First-principles data

Q: What does r²SCAN give for Sr2Cu6ZnAl [C2/m]?
A: The average atomic basin volume of strontium from Bader analysis is 20.1 Å3, the average atomic basin volume of copper from Bader analysis is 19.3 Å3, the average atomic basin volume of zinc from Bader analysis is 19.5 Å3 and the average atomic basin volume of aluminum from Bader analysis is 14.5 Å3.

Task: estimate the r²SCAN result for BaPd2Ga2Al [Cmcm].
Answer: EFG Vzz (Al) -2.03 ×10²¹ V/m², asymmetry parameter η of the Al EFG tensor 0.84, magnitude of CQ(Al) 7.20 MHz and highest Al NQR frequency 1.96 MHz

Task: estimate the r²SCAN result for TaCrNi6 [Pmm2].
Answer: d(log moment)/d(log volume) 1.55 and incompressibility K 217 GPa

Task: estimate the r2SCAN+U+rVV10 result for Sn2MoF8 [P-1].
Answer: stiffness coefficient c11 34.4 GPa, stiffness coefficient c12 13.2 GPa, stiffness coefficient c13 15.6 GPa, stiffness coefficient c22 40.5 GPa, stiffness coefficient c23 18.4 GPa and stiffness coefficient c33 54.4 GPa

Q: What does r2SCAN+U give for Ag5Cu3HP4O16 [C2/c]?
A: The nearest-neighbour H–O distance is 1.19 Å, the nearest-neighbour P–O distance is 1.51 Å, the nearest-neighbour Cu–O distance is 1.93 Å and the nearest-neighbour Ag–O distance is 2.31 Å.

Task: estimate the r²SCAN result for Y2CuGe [P21/m].
Answer: nearest-neighbour Cu–Ge distance 2.59 Å and nearest-neighbour Y–Cu distance 2.92 Å

Q: What does r²SCAN give for Ni6Zn5Ge [Immm]?
A: The average atomic basin volume of nickel from Bader analysis is 11.9 Å3, the average atomic basin volume of zinc from Bader analysis is 11.2 Å3 and the average atomic basin volume of germanium from Bader analysis is 13.0 Å3.

Q: What does r²SCAN give for Ni4Pt3 [I4/mmm]?
A: The ε″ (interband, 3 eV) is 12 and the ε″ (interband, 5 eV) is 5.3.

Q: What does HSE06 give for C32H26F10N2O4 [P-1]?
A: The calculated smallest direct gap is 4.06 eV and the calculated band gap including spin-orbit coupling is 4.06 eV.

Q: What does r²SCAN give for Mn2C [P-31m]?
A: The average atomic basin volume of manganese from Bader analysis is 10.6 Å3 and the average atomic basin volume of carbon from Bader analysis is 9.9 Å3.

Q: What does r²SCAN give for PdPt6Zn5 [Immm]?
A: The stiffness coefficient c44 is 81.5 GPa, the stiffness coefficient c55 is 102 GPa and the stiffness coefficient c66 is 82.5 GPa.

Task: estimate the r²SCAN result for ScIrGa4Al [P4/mmm].
Answer: Fermi-level DOS including spin-orbit effects 0.29 per eV per atom

Q: What does r²SCAN give for Sr4SnBi [P4/mmm]?
A: The CIE L* is 64, the CIE 1976 a* coordinate is 1, the colour coordinate b* is -7 and the chroma (C*ab) is 7.

Task: estimate the r²SCAN result for Ta8Au [I4/mmm].
Answer: ε″ (interband, 0.5 eV) 112, ε″ (interband, 0.75 eV) 66, ε″ (interband, 1 eV) 48, ε″ (interband, 1.25 eV) 39, ε″ (interband, 1.5 eV) 29 and ε″ (interband, 2 eV) 21

Q: What does r²SCAN give for C15 ThIr2?
A: The EFG Vzz (Th) is 0.00 ×10²¹ V/m².

Task: estimate the r²SCAN result for Fe2Ir9Zn [P4/mmm].
Answer: magnitude of the Fe spin magnetic moment with spin-orbit coupling 3.16 μ_B